Simulation summary

cubic CTe$_{2}$ (carbon ditelluride) (space group Pa$\bar{3}$) / rev-vdW-DF2 (remark: doubtful: the differences between the cells may be largely numerical noise or rounding) / lowest optical phonon at the zone centre (negative if imaginary) -43.16 cm⁻¹
trigonal Ga$_{2}$AgAu$_{2}$ (space group P$\bar{3}$m1) / AM05 / lowest optical phonon at the zone centre (negative if imaginary) 58.83 cm⁻¹
Na2PtSe2 (space group Cmc21), +2.4% uniaxial strain along [010], other dimensions held / r2SCAN / lowest optical phonon at the zone centre (negative if imaginary) 19.82 cm⁻¹
orthorhombic TaZrCo$_{4}$Si$_{4}$ (space group Cmmm), (001) biaxial strain, ε$_{∥}$ = +1.6%, ε$_{⊥}$ = 0 / PET-MAD-S 1.6 (machine-learned potential) / lowest optical phonon at the zone centre (negative if imaginary) 69.45 cm⁻¹
Bi2Te2SeS (space group P-1), on the lattice of Sb2Te2SeS / r2SCAN / lowest optical phonon at the zone centre (negative if imaginary) 28.14 cm⁻¹
rhombohedral Zn$_{3}$Hg$_{2}$S$_{5}$ (space group R3m), uniaxial strain ∥ [11$\bar{2}$0]: +2% / SevenNet-l3i5 (machine-learned potential) / lowest optical phonon at the zone centre (negative if imaginary) 24.30 cm⁻¹
tetragonal CdCuAgSiSe$_{4}$ (space group I$\bar{4}$), uniaxial strain ∥ [110]: +2.4% / HSE06 / lowest optical phonon at the zone centre (negative if imaginary) 38.94 cm⁻¹
B2Al4AsSb5 (space group P3m1), +2.25% shear strain between [0001] and [1-100] / r2SCAN / lowest optical phonon at the zone centre (negative if imaginary) 35.04 cm⁻¹
orthorhombic ZnCsI$_{3}$ (space group Cmc2$_{1}$), under 6 GPa / PBEsol / lowest optical phonon at the zone centre (negative if imaginary) 16.87 cm⁻¹ / mean electronic relative permittivity 5.200 / long-wavelength refractive index (mean over directions) 2.280
tetragonal BiRh$_{2}$Ti$_{2}$As (space group P$\bar{4}$m2) / optB86b-vdW / lowest optical phonon at the zone centre (negative if imaginary) 90.54 cm⁻¹
Cd5STe4 (space group R3m), -0.8% uniaxial strain along [1-100] / PBEsol / lowest optical phonon at the zone centre (negative if imaginary) 20.62 cm⁻¹
tetragonal TiGeO$_{4}$ (space group I$\bar{4}$m2) / HSE06 / lowest optical phonon at the zone centre (negative if imaginary) 196.0 cm⁻¹
A15 PtV$_{3}$, +0.8% (001) biaxial strain / r2SCAN / lowest optical phonon at the zone centre (negative if imaginary) 91.12 cm⁻¹
Na3AsSe4 (space group I-42m), on the lattice of Na3SbSe4 / r2SCAN / lowest optical phonon at the zone centre (negative if imaginary) 36.92 cm⁻¹ / mean electronic relative permittivity 3.790 / long-wavelength refractive index (mean over directions) 1.947
Bi3SbS3Te3 (space group Pm), -2.4% uniaxial strain along [010] / SevenNet-0+D3(BJ) (machine-learned potential) / lowest optical phonon at the zone centre (negative if imaginary) 14.60 cm⁻¹
tetragonal SnGeO$_{2}$ (space group P4/nmm) / rVV10 / lowest optical phonon at the zone centre (negative if imaginary) -46.85 cm⁻¹